Calculated properties

Q: What does r²SCAN give for LaYAl2 (Fm-3m)?
A: The interband ε2 at 0.5 eV is 4.6, the interband ε2 at 0.75 eV is 15, the interband ε2 at 1 eV is 29, the interband ε2 at 1.25 eV is 36, the interband ε2 at 1.5 eV is 47 and the interband ε2 at 2 eV is 28.

Task: estimate the r²SCAN result for Y6Zn5Al (Cmmm).
Answer: C44 54.4 GPa, C55 55.5 GPa and C66 24.7 GPa

Q: What does HSE06 give for W2MoTe4Se2 (P3m1)?
A: The calculated bandgap is 0.74 eV.

Q: What does r²SCAN give for LiNbF6 (R-3)?
A: The energy separation between the two highest valence bands is 0.00 eV.

Q: What does r²SCAN give for BaIn4 (C2/m)?
A: The colour parameter L* is 83, the CIELAB a* (+ red, − green) is 0.00, the b* (CIELAB color) is -3 and the C* (CIELAB color) is 3.

Q: What does r²SCAN give for Rh4PdZn5 (P4/mmm)?
A: The N_4d(EF) of Rh in states/(eV·Rh atom) is 0.61, the N_4d(EF) of Pd in states/(eV·Pd atom) is 0.11 and the N_3d(EF) of Zn in states/(eV·Zn atom) is 0.017.

Q: What does r²SCAN give for Cu8Ge2As (Immm)?
A: The N_3d(EF) of Cu in states/(eV·Cu atom) is 0.10, the N_4s(EF) of Ge in states/(eV·Ge atom) is 0.070, the N_4p(EF) of Ge in states/(eV·Ge atom) is 0.44, the N_4s(EF) of As in states/(eV·As atom) is 0.059 and the N_4p(EF) of As in states/(eV·As atom) is 0.37.

Q: What does r²SCAN give for Ta3NbMn8 (P3m1)?
A: The bare plasma frequency ωpl is 1.91 eV, the vF,rms is 1.65 ×10⁵ m/s, the ρλ is 24.5 ×10⁻¹⁶ Ω m², the smallest principal plasma frequency is 1.72 eV, the ωp,max is 2.25 eV and the best-axis ρλ is 17.8 ×10⁻¹⁶ Ω m².

Task: estimate the r²SCAN result for La2PtAgGe4 (Amm2).
Answer: C44 43.7 GPa, C55 39.5 GPa and C66 40.2 GPa

Task: estimate the r2SCAN+rVV10 shifted to the HSE06 gap result for C8H8N4O2 (P-1).
Answer: 589 nm refractive index along an indicatrix axis inclined at 22° to b 1.53, 589 nm refractive index along an indicatrix axis inclined at 10° to a 1.93 and refractive index at 589 nm at 44° to the c axis 2.21

Task: estimate the r2SCAN+rVV10 shifted to the HSE06 gap result for Cs2NpBr8 (C2/m).
Answer: real part of the refractive index for E ∥ b at 589 nm 1.71, refractive index at 589 nm at 54° to the c axis 1.74 and 589 nm refractive index along an indicatrix axis inclined at 24° to a 2.23

Task: estimate the r2SCAN+rVV10 result for La6NTe5 (C2/m).
Answer: n(La 5d) per atom summed over filled states 2.0, lanthanum 5d band centre (filled states only, Fermi level at zero) -2.68 eV, n(La 4f) per atom summed over filled states 0.2, lanthanum 4f band centre (filled states only, Fermi level at zero) -2.24 eV, n(N 2p) per atom summed over filled states 4.0 and nitrogen 2p band centre (filled states only, Fermi level at zero) -3.00 eV

Q: What does r²SCAN give for CaAu4ZnIn2 (R-3m)?
A: The interband ε2 at 0.5 eV is 66, the interband ε2 at 0.75 eV is 50, the interband ε2 at 1 eV is 42, the interband ε2 at 1.25 eV is 26, the interband ε2 at 1.5 eV is 21 and the interband ε2 at 2 eV is 23.

Q: What does r2SCAN+rVV10 give for Ag2SbBr6 (Pnnm)?
A: The real part of the dielectric constant at a wavelength of 633 nm is 5.0 and the Im(ε) at 633 nm is 1.1.

Q: What does r2SCAN+rVV10 give for TlAgSr2Br6 (R3)?
A: The formation enthalpy is -1.66 eV per atom.

Task: estimate the r²SCAN result for UCuPO (P4/nmm).
Answer: n(U 6d) per atom summed over filled states 1.9, centroid of the occupied U 6d PDOS (E_VBM = 0) -5.03 eV, n(U 5f) per atom summed over filled states 2.9, centroid of the occupied U 5f PDOS (E_VBM = 0) -1.13 eV, n(Cu 3d) per atom summed over filled states 9.7 and centroid of the occupied Cu 3d PDOS (E_VBM = 0) -3.67 eV

Task: estimate the r²SCAN result for Mn2PtSb6 (P-31m).
Answer: n(Sb 5p) per atom summed over filled states 3.4 and antimony 5p band centre (filled states only, Fermi level at zero) -3.08 eV

Q: What does r²SCAN give for Ag2GaSn (P21/m)?
A: The dNN(Ag–Ga) is 2.69 Å and the dNN(Ag–Sn) is 2.89 Å.

Task: estimate the r²SCAN result for BaPd12Si6 (R-3m) (remark: metallic, and in good metals electrons carry most of the heat).
Answer: K/G 2.87, longitudinal sound velocity 4.52 km/s, shear-wave speed cs 2.20 km/s, mean sound velocity vm 2.48 km/s, Debye temperature TD 290 K and glass limit of κ_lat 0.77 W/(m K)

Task: estimate the r2SCAN+U result for CaVSi2O6 (C2/c).
Answer: average spin moment per V atom including induced moments 3 μ_B

Task: estimate the r²SCAN result for TlAsF4 (C2).
Answer: hole effective mass at 2° from the c* axis 1.3 m₀, mh* (2° from a) 12 m₀ and mh* (∥ b) 12 m₀

Q: What does r²SCAN give for MoPd4Pt5 (P4/mmm)?
A: The bare conduction-electron plasma energy Ep is 6.01 eV, the smallest principal value of unscreened ħω_p is 3.74 eV, the localised surface plasmon Q factor (−ε1/ε2) for 633 nm light is 0.89, the solar-weighted absorptance of an optically thick sample is 22 %, the visible light transmission (VLT) through a 10 nm film is 17 % and the hyperbolic bandwidth is 0.00 eV.

Q: What does r²SCAN give for LaRhSi (Pnma)?
A: The real part of the dielectric constant at a wavelength of 633 nm is 9.1 and the Im(ε) at 633 nm is 15.

Task: estimate the r2SCAN+rVV10 result for C12H8AgF3N2O4S (P-1).
Answer: formation enthalpy -0.43 eV per atom